MoF₆(ads) → MoF₅(ads) + F(ads) on Mo(321) at a Si precoverage of 5.4 nm⁻², supercell area of 1.11 nm² / harmonic transition-state theory on r2SCAN+rVV10//rev-vdW-DF2 (remark: the same calculation in rev-vdW-DF2 missed its lab check on clean surfaces' barriers; may be too fast, as any rise to the separated fragments isn't counted; further bonds break past the saddle) / log10(k_f/s⁻¹) at 200 °C 8.7 / log10(k_f/s⁻¹) at 300 °C 9.4 / log10(k_f/s⁻¹) at 400 °C 9.9 / log10 of the reaction probability per gas-surface collision at 300 °C 0.0
Al(CH₃CH(CH₂)CH₃)2(Me-amd)* → Al(CH₃CH(CH₂)CH₃)2* + Me-amd* on the Al/Ru-terminated RuAl(110) surface, Me-amd: N,N'-dimethylacetamidinate / harmonic transition-state theory on optB88-vdW//rev-vdW-DF2 (remark: the same calculation in rev-vdW-DF2 missed its lab check on barriers) / log10(k_f/s⁻¹) at 200 °C 8.7 / log10(k_f/s⁻¹) at 300 °C 9.6 / log10(k_f/s⁻¹) at 400 °C 10.3 / log10 k_b (s⁻¹ per site, unit coverages) at 300 °C 8.2 / log10 of the reaction probability per gas-surface collision at 300 °C 0.0
the reaction CHCHCHC* → CCHCHC* + H* on Ir(100) / harmonic transition-state theory on optB88-vdW//rev-vdW-DF2 (remark: the same calculation in rev-vdW-DF2 missed its lab check on barriers) / log10(k_f/s⁻¹) at 200 °C 8.0 / log10(k_f/s⁻¹) at 300 °C 8.9 / log10(k_f/s⁻¹) at 400 °C 9.6 / log10 k_b (s⁻¹ per site, unit coverages) at 300 °C 6.3
reaction Hf(CH3O)(MeCp)2(CH3)(NH2)* → Hf(CH3O)(MeCp)2(NH2)* + CH3* on Hf/N-terminated HfN(100) / harmonic transition-state theory on RPBE//rev-vdW-DF2 (remark: only an estimate, as no saddle converged) / log10(k_f/s⁻¹) at 200 °C 7.8 / log10(k_f/s⁻¹) at 300 °C 8.8 / log10(k_f/s⁻¹) at 400 °C 9.4 / log10 k_b (s⁻¹ per site, unit coverages) at 300 °C 0.2
reaction Ru(EtCp)(dmpd)* → Ru(dmpd)* + (EtCp)* on Ru(10-11), dmpd: 2,4-dimethylpentadienyl / harmonic transition-state theory on rev-vdW-DF2 (remark: this method missed its lab check on barriers; a lower path, on which other bonds change too, may exist; DFT didn't follow the whole path) / log10(k_f/s⁻¹) at 200 °C -0.2 / log10(k_f/s⁻¹) at 300 °C 2.2 / log10(k_f/s⁻¹) at 400 °C 3.9 / log10 k_b (s⁻¹ per site, unit coverages) at 300 °C -27.9 / log10 of the reaction probability per gas-surface collision at 300 °C -0.1
reaction Rh(acac)(cod)* → Rh(cyclo[CH2CH2CHCHCH2CHCHCH])(acac)* + H* on Rh(211) precovered with 5.6 CH3 per nm², 1.78 nm² cell, acac: acetylacetonate, cod: 1,5-cyclooctadiene / harmonic transition-state theory on r2SCAN+rVV10//rev-vdW-DF2 (remark: the same calculation in rev-vdW-DF2 missed its lab check on clean surfaces' barriers; the slab's lower magnetic state isn't used; may be too fast, as any rise to the separated fragments isn't counted) / log10(k_f/s⁻¹) at 200 °C 2.1 / log10(k_f/s⁻¹) at 300 °C 3.9 / log10(k_f/s⁻¹) at 400 °C 5.1 / log10 γ (reaction probability per gas-phase collision with the surface, no blocking by the layer, 300 °C) -1.5
hydrogen transfer to the surface (SiH₃Cl* → SiH₂Cl* + H*) on Si-terminated C54-TiSi₂(111) with an initial F adatom density of 15.4 nm⁻², supercell area of 1.36 nm² / harmonic transition-state theory on r2SCAN+rVV10//rev-vdW-DF2 (remark: the same calculation in rev-vdW-DF2 missed its lab check on clean surfaces' barriers; the surface itself rearranges; the layer rearranges into a lower form than its reference; the layer has a lower arrangement that the search missed; the barrier may be too high, as the path starts above the reactants' lowest state; counts from the reactant's rearranged layer; the top may be too high, as its layer is in a higher form than the reactant's; may include a further rebuilding of the surface) / log10(k_f/s⁻¹) at 200 °C -12.9 / log10(k_f/s⁻¹) at 300 °C -8.8 / log10(k_f/s⁻¹) at 400 °C -5.9
dissociation of adsorbed CH₃CH into adsorbed CH₃ and CH on the (101) surface of θ-CuAl₂, Al/Cu-terminated / harmonic transition-state theory on optB88-vdW//rev-vdW-DF2 (remark: the same calculation in rev-vdW-DF2 missed its lab check on barriers; the surface itself rearranges) / log10(k_f/s⁻¹) at 200 °C -3.5 / log10(k_f/s⁻¹) at 300 °C -0.7 / log10(k_f/s⁻¹) at 400 °C 1.3 / log10 k_b (s⁻¹ per site, unit coverages) at 300 °C -1.0